DFT results

When Al substituting for Ni at the Σ5 (210)[001] symmetric tilt grain boundary in fluorite NiSi2 (one solute atom per 1.30 nm²) is calculated with DFT (r2SCAN) (remark: not checked against measurements), the solute binding energy at the most stable site relative to a substitutional site in bulk NiSi2, negative if bound is -1.96 eV.